an isolated TiO₂(001) slab of 6 cation planes built from the α-PbO₂-like Pbcn phase (indexed on a 4.5 × 5.5 × 4.9 Å cell, bare) was studied in r²SCAN+rVV10 (remark: not checked against measurements), where its tensile (+) or compressive (−) surface stress along the cell's 4.54 Å axis equals 0.43 N/m, its tension-positive surface stress at right angles to the cell's 4.54 Å side equals 0.50 N/m and its absolute in-plane shear surface stress parallel to the 4.54 Å cell edge equals 0.00 N/m.